Pt1 Si2 Ti2 (P4/mbm, tetragonal); PBEsol; electronic DOS in a window of about ±0.2 eV centered on the Fermi energy: 0.617 states/eV per atom; arithmetic mean of the Voigt and Reuss shear moduli: 105.3 GPa; modulus of elasticity (Hill average): 265.1 GPa; elastic constant C11: 343.3 GPa; elastic constant C12: 131.9 GPa; elastic constant C13: 125.6 GPa
(311) Co3 Rh1 surface (Pm-3m, cubic), 6.5 Å thick; r2SCAN; electronic DOS in a window of about ±0.2 eV centered on the Fermi energy: 0.815 states/eV per atom; spin polarization near the Fermi level: -65.33 %; maximum local spin moment: 2.169 μB
(010) HT-TiPtGe surface (Pnma, orthorhombic), 7.7 Å thick; MS-PBEl; electronic DOS in a window of about ±0.2 eV centered on the Fermi energy: 0.753 states/eV per atom
(311) body-centered cubic elemental tantalum surface, 3.5 Å thick; PBEsol; electronic DOS in a window of about ±0.2 eV centered on the Fermi energy: 1.438 states/eV per atom
(110) Nb1 Ru4 Ti3 surface (P4/mmm, tetragonal), 6.5 Å thick; PBEsol; electronic DOS in a window of about ±0.2 eV centered on the Fermi energy: 0.797 states/eV per atom
(110) L10 VPt surface, 5.7 Å thick; r2SCAN; electronic DOS in a window of about ±0.2 eV centered on the Fermi energy: 1.041 states/eV per atom
C3 Cr1 Ta1 Zr1 (Imm2, orthorhombic); rVV10; electronic DOS in a window of about ±0.2 eV centered on the Fermi energy: 0.441 states/eV per atom; spin polarization near the Fermi level: 43.77 %; maximum local spin moment: 2.174 μB
(11-20) Co1 Ru1 Si2 Ta2 surface (R-3m, rhombohedral), 7.8 Å thick; PBEsol; electronic DOS in a window of about ±0.2 eV centered on the Fermi energy: 0.778 states/eV per atom
(110) Cu1 Pd2 Sc3 surface (P4/mmm, tetragonal), 9.2 Å thick; r2SCAN (remark: doubtful); electronic DOS in a window of about ±0.2 eV centered on the Fermi energy: 0.648 states/eV per atom
Mn2FeAs (F-43m), (110) surface, 6.0 Å film; HSE06; electronic DOS in a window of about ±0.2 eV centered on the Fermi energy: 0.253 states/eV per atom; spin polarization near the Fermi level: 12.20 %; maximum local spin moment: 3.935 μB
Au4 Ga2 In1, (10-11) surface slab, ~11 Å thick, indexed on the ordered crystal's axes, outermost Ga replaced by Al; PBEsol; electronic DOS in a window of about ±0.2 eV centered on the Fermi energy: 0.318 states/eV per atom
Ti2Al (P-62m), (10-10) surface, 8.7 Å film; SG4; electronic DOS in a window of about ±0.2 eV centered on the Fermi energy: 0.939 states/eV per atom
(100) Nb1 Pt2 surface (Immm, orthorhombic), 5.6 Å thick; r2SCAN+SOC; electronic DOS in a window of about ±0.2 eV centered on the Fermi energy: 0.993 states/eV per atom
Mg4 Sc1 Zn5 (P4/mmm, tetragonal); PBEsol (remark: doubtful); electronic DOS in a window of about ±0.2 eV centered on the Fermi energy: 0.413 states/eV per atom
In4 Sn1 (P4/nbm, tetragonal); SG4; electronic DOS in a window of about ±0.2 eV centered on the Fermi energy: 0.512 states/eV per atom
(110) Hf3 Mn1 N1 surface (Cmcm, orthorhombic), 12.4 Å thick; r2SCAN (remark: doubtful); electronic DOS in a window of about ±0.2 eV centered on the Fermi energy: 0.633 states/eV per atom; spin polarization near the Fermi level: -10.40 %; maximum local spin moment: 3.953 μB